Computed values

| formula | space group | theory | result |
|---|---|---|---|
| Mg2In2Te5 | P-3m1 | r2SCAN+rVV10 shifted to the HSE06 gap | real part of the refractive index at 589 nm with the electric field perpendicular to c 3.18; refractive index nc at 589 nm 3.96 |
| rhombohedral Ca₃Cu₈Ga | R3m | r2SCAN | average volume per atom 16 Å3/atom |